Calculated properties

HSE06 gives substitutional Sn on the As site (Sn_As) (site 1 of 4) in ordered In0.25Ga0.75P0.5As0.5 [R3m] (1 out of 12) (remark: doubtful: the k-mesh, or the interpolation on it, may be too coarse) a net spin moment of the cell of 0.000 μB and a largest spin moment on one atom of 0.000 μB.

WC predicts that Cd substituting for Ga in Ga3VO7 [R3m] (1 in 9) has a net spin moment of the cell of 1 μB and a largest spin moment on one atom of 0.135 μB.

PBEsol predicts that P substituting for O (site 10 of 10) in BaTa6O16 [Amm2] (6.25% P) has a net spin moment of the cell of 1 μB and a largest spin moment on one atom of 0.489 μB.

r2SCAN gives a neutral In vacancy (V_In) (site 4 of 6) in In2NP [P3m1] (36-atom supercell) (remark: doubtful: the moment doesn't fit the electron count, so bands are partly filled on this k-mesh) a net spin moment of the cell of 1.874 μB and a largest spin moment on one atom of 0.614 μB.

r2SCAN+D3(BJ) gives Zr substituting for Ta in Ta2VO6 [P42/mnm] (1 in 8) (remark: not the ground state) a net spin moment of the cell of 11 μB and a largest spin moment on one atom of 2.077 μB.

LDA predicts that Sb substituting for Sn (site 2 of 4) in Sn4PtS8Se2 [P3m1] (8.33% Sb) (remark: doubtful) has a net spin moment of the cell of 0.011 μB and a largest spin moment on one atom of 0.002 μB.

r2SCAN predicts that a neutral Sc vacancy (V_Sc) in BiScO3 [R-3] (30-atom supercell) has a net spin moment of the cell of 1.002 μB and a largest spin moment on one atom of 0.172 μB.

HSE06 gives substitutional Ti on the Sc site (Ti_Sc) in Zn3Pt2Sc [P6/mmm] (1 out of 6) (remark: doubtful) a net spin moment of the cell of 0.647 μB.

r2SCAN+D3(BJ) gives FeIn7Se8 [Pm] (intermediate pair configuration) a net spin moment of the cell of 8 μB and a largest spin moment on one atom of 3.461 μB.

optB88-vdW predicts that a neutral Ga vacancy (V_Ga) (site 1 of 2) in ordered In0.25Ga0.75N [Pmm2] (32-atom supercell) has a net spin moment of the cell of 2.999 μB and a largest spin moment on one atom of 0.604 μB.

PBEsol predicts that substitutional Ru on the In site (Ru_In) in roquesite (copper indium sulfide) (1 out of 8) has a net spin moment of the cell of 0.926 μB and a largest spin moment on one atom of 0.470 μB.

PBEsol+U predicts that Pb substituting for Li in LiBaBO3 [P21/c] (1 in 4) has a net spin moment of the cell of 1 μB and a largest spin moment on one atom of 0.414 μB.

r2SCAN+rVV10 gives a neutral Bi vacancy (7-fold site) in LiBi4Nb3O14 [C2/c] (44-atom cell) a net spin moment of the cell of 1 μB and a largest spin moment on one atom of 0.202 μB.

MS0 predicts that neutral Hg on the Se site (Hg_Se) in ordered Cd0.75Hg0.25S0.75Se0.25 [Amm2] (32-atom supercell) (remark: doubtful: the moment doesn't fit the electron count, so bands are partly filled on this k-mesh) has a net spin moment of the cell of 1.556 μB and a largest spin moment on one atom of 0.152 μB.

PBEsol gives a neutral F vacancy in Na2ThF6 [P-31m] (27-atom cell) (remark: doubtful: the cell isn't fully relaxed) a net spin moment of the cell of 1 μB and a largest spin moment on one atom of 0.129 μB.

PBEsol predicts that P substituting for O (site 4 of 4) in Hf2SnGeO8 [Cmm2] (1 in 32) has a net spin moment of the cell of 1 μB and a largest spin moment on one atom of 0.464 μB.

HSE06+D3(BJ) gives substitutional Cl on the Te site (Cl_Te) (site 3 of 3) in Pt2TiSe3Te3 [P3m1] (1 out of 12) a net spin moment of the cell of 1.385 μB and a largest spin moment on one atom of 0.433 μB.

BLYP gives a neutral Ba vacancy in Ba2RuH6 [Fm-3m] (36-atom cell) a net spin moment of the cell of 2 μB.

PBEsol predicts that a neutral Ga vacancy (site 3 of 5) in InGa5P4As2 [Cm] (36-atom cell) (remark: doubtful) has a net spin moment of the cell of 0.185 μB and a largest spin moment on one atom of 0.028 μB.

SOGGA gives Fe substituting for Cu in RhCu2Al4 [Cmmm] (1 in 8) (remark: doubtful) a net spin moment of the cell of 0.391 μB and a largest spin moment on one atom of 0.366 μB.

PBEsol predicts that neutral vanadium on the Fe site in FeCrVSi [F-43m] (32-atom supercell) (remark: doubtful) has a net spin moment of the cell of 2.753 μB.

rVV10 gives substitutional Br on the Te site (Br_Te) (site 2 of 2) in ordered W0.5Mo0.5STe [P-3m1] (6.25% Br-doped) (remark: doubtful) a net spin moment of the cell of 0.147 μB and a largest spin moment on one atom of 0.031 μB.

vdW-DF-cx predicts that a neutral Cu-on-B antisite in CuB2SnO6 [P-1] (30-atom cell) has a net spin moment of the cell of 3 μB and a largest spin moment on one atom of 0.613 μB.

PBEsol+D3 predicts that substitutional Bi on the Mg site (Bi_Mg) in ordered Mg0.25Cd0.75S0.5Se0.5 [R3m] (1 out of 4) (remark: doubtful: the moment doesn't fit the electron count, so bands are partly filled on this k-mesh) has a net spin moment of the cell of 0.778 μB and a largest spin moment on one atom of 0.414 μB.